Simulation summary

[RPBE on r2SCAN+rVV10 geometries] short-circuited TiN(111)/Al0.67Sc0.33N(0001)/TiN(111) capacitor with a wurtzite film and Ti-terminated electrodes, 8 cation planes thick, ordered alloy with zigzag chains of the rarer cation, rock-salt TiN strained to fit the film, abrupt single-domain model, with 2/3 N added for each outermost cation at its top interface, polarized away from the top interface (remark: not checked against measurements; the electrode is strained by up to 5.6%; an electrode reconstructed): normal component of the electric field within the film (negative if directed against the polarisation) = -1.1 MV/cm
[RPBE on r2SCAN+rVV10 geometries] short-circuited TiB2/wz-Al0.75Sc0.25N/TiB2 heterostructure (B-terminated electrodes, all layers (0001)-oriented), 8 cation planes thick, ordered alloy with zigzag chains of the rarer cation, AlB2-type TiB2 strained to fit the film, abrupt single-domain model (remark: not checked against measurements; the electrode is strained by up to 6.8%): normal component of the electric field within the film (negative if directed against the polarisation) = 7.0 MV/cm
[LDA on r2SCAN+rVV10 geometries] wurtzite Al0.67Sc0.33N(0001) film sandwiched between two Al(111) electrodes under short-circuit boundary conditions, 8 cation planes thick, ordered alloy with zigzag chains of the rarer cation, fcc Al strained to fit the film, abrupt single-domain model, with 1/3 N removed for each outermost cation at its top interface, polarized toward the top interface (remark: not checked against measurements; an electrode reconstructed; a band edge may be pinned at the Fermi level): normal component of the electric field within the film (negative if directed against the polarisation) = -1.9 MV/cm
[PBEsol on r2SCAN+rVV10 geometries] a shorted capacitor of tetragonal (P4mm) PbTiO3 (001) between Rh-ended RhAl(001) electrodes, 17 cation planes thick, ending in TiO2, CsCl-type RhAl strained to fit the film, abrupt single-domain model (remark: not checked against measurements; the electrode is strained by up to 7.8%; carriers spilled into the film in r2SCAN+rVV10, so barriers and fields reflect a pinned band edge, not the interface): normal component of the electric field within the film (negative if directed against the polarisation) = -2.9 MV/cm
[r2SCAN+rVV10] short-circuited MoN(0001)/HfO2(001)/MoN(0001) capacitor with a polar Pca2_1 film and Mo-terminated electrodes, 8 cation planes thick, NiAs-type MoN strained to fit the film, abrupt single-domain model, polarization counted from cubic fluorite (remark: not checked against measurements; the electrode is strained by up to 5.7%): normal component of the electric field within the film (negative if directed against the polarisation) = 2.4 MV/cm
[LDA on r2SCAN+rVV10 geometries] zero-bias MIM junction of FE Hf0.5Zr0.5O2(111) (Pca2_1) with Ru(0001) on both sides, 6 cation planes thick, ordered alloy, hcp Ru strained to fit the film, abrupt single-domain model, polarization counted from cubic fluorite, with Si in place of all the outermost cations at its top interface, polarized toward the top interface (remark: not checked against measurements; the film became distorted at an interface): normal component of the electric field within the film (negative if directed against the polarisation) = 2.7 MV/cm
[LDA on r2SCAN+rVV10 geometries] short-circuited MoN/wz-AlN/MoN heterostructure (N-terminated electrodes, all layers (0001)-oriented), 8 cation planes thick, NiAs-type MoN strained to fit the film, abrupt single-domain model (remark: not checked against measurements; an electrode reconstructed): normal component of the electric field within the film (negative if directed against the polarisation) = 4.0 MV/cm
[r2SCAN+rVV10] metal-ferroelectric-metal stack of (001)-oriented Pca2_1 HfO2 and Ni-terminated NiSi2(001) at zero bias, 8 cation planes thick, fluorite-type NiSi2 strained to fit the film, abrupt single-domain model, polarization counted from cubic fluorite (remark: not checked against measurements; the electrode is strained by up to 6.7%): normal component of the electric field within the film (negative if directed against the polarisation) = 0.6 MV/cm
[r2SCAN+rVV10] tetragonal P4mm KNbO3(001) slab between two Ru-terminated RuAl(001) contacts held at the same potential, 17 cation planes thick, ending in NbO2, CsCl-type RuAl strained to fit the film, abrupt single-domain model (remark: not checked against measurements; the electrode is strained by up to 5.8%; sensitive to the k-mesh; carriers spilled into the film in r2SCAN+rVV10, so barriers and fields reflect a pinned band edge, not the interface): normal component of the electric field within the film (negative if directed against the polarisation) = -2.8 MV/cm
[self-consistent HSE06 on r2SCAN+rVV10 geometries] short-circuited TiN(111)/GaN(0001)/TiN(111) capacitor with a wurtzite film and Ti-terminated electrodes, 8 cation planes thick, rock-salt TiN strained to fit the film, abrupt single-domain model (remark: not checked against measurements; the electrode is strained by up to 6.6%; carriers spilled into the film in r2SCAN+rVV10, so barriers and fields reflect a pinned band edge, not the interface; a hybrid is unreliable in the metal): normal component of the electric field within the film (negative if directed against the polarisation) = 5.3 MV/cm
[TASK on r2SCAN+rVV10 geometries] short-circuited ZrB2/wz-Al0.67Sc0.33N/ZrB2 heterostructure (B-terminated electrodes, all layers (0001)-oriented), 8 cation planes thick, ordered alloy with zigzag chains of the rarer cation, AlB2-type ZrB2 strained to fit the film, abrupt single-domain model (remark: not checked against measurements): normal component of the electric field within the film (negative if directed against the polarisation) = 6.8 MV/cm
[r2SCAN+rVV10] a shorted capacitor of polar (Pca21) Hf0.5Zr0.5O2 (001) between Mo(110) electrodes, 8 cation planes thick, ordered alloy, bcc Mo strained to fit the film, abrupt single-domain model, polarization counted from cubic fluorite, with Ti in place of all the outermost cations at its top interface, polarized away from the top interface (remark: not checked against measurements): normal component of the electric field within the film (negative if directed against the polarisation) = 1.3 MV/cm
[PBEsol on r2SCAN+rVV10 geometries] zero-bias MIM junction of FE HfO2(001) (Pca2_1) with Pd(111) on both sides, 8 cation planes thick, fcc Pd strained to fit the film, abrupt single-domain model, polarization counted from cubic fluorite (remark: not checked against measurements; the electrode is strained by up to 5.3%; an electrode reconstructed): normal component of the electric field within the film (negative if directed against the polarisation) = 2.2 MV/cm
[r2SCAN+rVV10] short-circuited SrVO3(001)/Hf0.5Zr0.5O2(001)/SrVO3(001) capacitor with a polar Pca2_1 film and VO2-terminated electrodes, 8 cation planes thick, ordered alloy, cubic perovskite SrVO3 strained to fit the film, abrupt single-domain model, polarization counted from cubic fluorite (remark: not checked against measurements; the electrode is strained by up to 6.8%; an electrode reconstructed; sensitive to spin): normal component of the electric field within the film (negative if directed against the polarisation) = 0.3 MV/cm
[r2SCAN+rVV10] wurtzite AlN(0001) film sandwiched between two Al(111) electrodes under short-circuit boundary conditions, 8 cation planes thick, fcc Al strained to fit the film, abrupt single-domain model (remark: not checked against measurements; an electrode reconstructed): normal component of the electric field within the film (negative if directed against the polarisation) = 0.5 MV/cm
[TASK on r2SCAN+rVV10 geometries] short-circuited TiN(111)/Hf0.5Zr0.5O2(001)/TiN(111) capacitor with a polar Pca2_1 film and Ti-terminated electrodes, 8 cation planes thick, ordered alloy, rock-salt TiN strained to fit the film, abrupt single-domain model, polarization counted from cubic fluorite, with 1 O removed for each outermost cation at its top interface, polarized toward the top interface (remark: not checked against measurements; a band edge is near the Fermi level in r2SCAN+rVV10, so carriers may spill into the film): normal component of the electric field within the film (negative if directed against the polarisation) = -6.0 MV/cm
[RPBE on r2SCAN+rVV10 geometries] shorted capacitor of monoclinic (P21/c) Hf0.5Zr0.5O2 (001) between Si-ended CoSi2(001) electrodes, 8 cation planes thick, ordered alloy, clamped to the polar phase's lattice, twofold axis a along the polar phase's long axis, fluorite-type CoSi2 strained to fit the film, abrupt single-domain model (remark: not checked against measurements; the electrode is strained by up to 5.1%): absolute value of the out-of-plane field E_z in the film = 0.0 MV/cm
[r2SCAN+rVV10] a shorted capacitor of wurtzite Ga0.67Sc0.33N (0001) between Ti-ended TiN(111) electrodes, 8 cation planes thick, ordered alloy with zigzag chains of the rarer cation, rock-salt TiN strained to fit the film, single domain (remark: not checked against measurements; an interface reacted): normal component of the electric field within the film (negative if directed against the polarisation) = -4.1 MV/cm
[r2SCAN+rVV10] tetragonal (P4mm) BaTiO3(001) sandwiched between short-circuited Al(001) electrodes, 17 cation planes thick, ending in TiO2, fcc Al strained to fit the film, abrupt single-domain model (remark: not checked against measurements; carriers spilled into the film in r2SCAN+rVV10, so barriers and fields reflect a pinned band edge, not the interface): normal component of the electric field within the film (negative if directed against the polarisation) = 0.0 MV/cm
[PBEsol on r2SCAN+rVV10 geometries] tetragonal (P4mm) BaTiO3(001) sandwiched between short-circuited V(001) electrodes, 16 cation planes thick, ending in TiO2 below and BaO above, bcc V strained to fit the film, abrupt single-domain model, polarized away from the top interface, reached by spontaneous reversal from the opposite polarity (remark: not checked against measurements; the electrode is strained by up to 5.9%; carriers spilled into the film in r2SCAN+rVV10, so barriers and fields reflect a pinned band edge, not the interface): normal component of the electric field within the film (negative if directed against the polarisation) = 1.4 MV/cm
[r2SCAN+rVV10] short-circuited SrRuO3/PbTiO3/SrRuO3 (001) capacitor with a tetragonal P4mm film and SrO-terminated electrodes, 17 cation planes thick, ending in TiO2, cubic perovskite SrRuO3 strained to fit the film, abrupt single-domain model, with Zr in place of all the outermost cations at its top interface, polarized away from the top interface (remark: not checked against measurements; sensitive to spin; carriers spilled into the film in r2SCAN+rVV10, so barriers and fields reflect a pinned band edge, not the interface): normal component of the electric field within the film (negative if directed against the polarisation) = -4.1 MV/cm
[PBEsol on r2SCAN+rVV10 geometries] short-circuited SrRuO3/BaTiO3/SrRuO3 (001) capacitor with a tetragonal P4mm film and RuO2-terminated electrodes, 25 cation planes thick, ending in BaO, cubic perovskite SrRuO3 strained to fit the film, abrupt single-domain model (remark: not checked against measurements; sensitive to spin; a band edge is near the Fermi level in r2SCAN+rVV10, so carriers may spill into the film): normal component of the electric field within the film (negative if directed against the polarisation) = -1.7 MV/cm
[r2SCAN+rVV10] a shorted capacitor of tetragonal (P4mm) BaTiO3 (001) between TiC(001) electrodes, 16 cation planes thick, ending in TiO2 below and BaO above, rock-salt TiC strained to fit the film, abrupt single-domain model, polarized away from the top interface (remark: not checked against measurements; the electrode is strained by up to 8.2%; sensitive to the k-mesh; carriers spilled into the film in r2SCAN+rVV10, so barriers and fields reflect a pinned band edge, not the interface): normal component of the electric field within the film (negative if directed against the polarisation) = 0.1 MV/cm
[r2SCAN+rVV10] short-circuited TaN(111)/ZnO(0001)/TaN(111) capacitor with a wurtzite film and N-terminated electrodes, 8 cation planes thick, rock-salt TaN strained to fit the film, abrupt single-domain model (remark: not checked against measurements; an electrode reconstructed; sensitive to the k-mesh; carriers spilled into the film in r2SCAN+rVV10, so barriers and fields reflect a pinned band edge, not the interface): normal component of the electric field within the film (negative if directed against the polarisation) = 3.9 MV/cm